Formula, Space group, Functional, Result
La₅P₄Te, Immm, r2SCAN+rVV10, interband ε2 (3 eV) 7.7; interband ε2 (5 eV) 7.5
La₂Ni₄ZnSb₃, P4̄m2, r2SCAN meta-GGA, interband ε2 (3 eV) 8.9; interband ε2 (5 eV) 8.1
Sr₄SnRuO₈, P4/mmm, r2SCAN meta-GGA, interband ε2 (3 eV) 1.4; interband ε2 (5 eV) 1.4
TiCoPtIn, F-43m, r2SCAN meta-GGA, interband ε2 (3 eV) 20; interband ε2 (5 eV) 10
Ta₁₂W, R3̄m, r2SCAN meta-GGA, interband ε2 (0.5 eV) 72; interband ε2 (0.75 eV) 44; interband ε2 (1 eV) 42; interband ε2 (1.25 eV) 40; interband ε2 (1.5 eV) 42; interband ε2 (2 eV) 34
SrRuZn3, C2/m, r2SCAN meta-GGA, interband ε2 (0.5 eV) 57; interband ε2 (0.75 eV) 36; interband ε2 (1 eV) 25; interband ε2 (1.25 eV) 23; interband ε2 (1.5 eV) 21; interband ε2 (2 eV) 16
Co₂ZnSi, Fm3̄m, r2SCAN meta-GGA, interband ε2 (3 eV) 8.4; interband ε2 (5 eV) 12
RhBi₃, Pnma, r2SCAN+rVV10, interband ε2 (0.5 eV) 58; interband ε2 (0.75 eV) 42; interband ε2 (1 eV) 33; interband ε2 (1.25 eV) 30; interband ε2 (1.5 eV) 29; interband ε2 (2 eV) 26
Ca₂Pt₅Si₃, Ibam, r2SCAN meta-GGA, interband ε2 (3 eV) 9.9; interband ε2 (5 eV) 6.2
LaMg₇Zn₅, Imm2, r2SCAN meta-GGA, interband ε2 (0.5 eV) 88; interband ε2 (0.75 eV) 65; interband ε2 (1 eV) 52; interband ε2 (1.25 eV) 58; interband ε2 (1.5 eV) 54; interband ε2 (2 eV) 25
MgRuSn, I4mm, r2SCAN meta-GGA, interband ε2 (3 eV) 17; interband ε2 (5 eV) 12
Cs2AgCuBr4Cl2, I4/mmm, r2SCAN+U+rVV10, interband ε2 (3 eV) 0.50; interband ε2 (5 eV) 0.67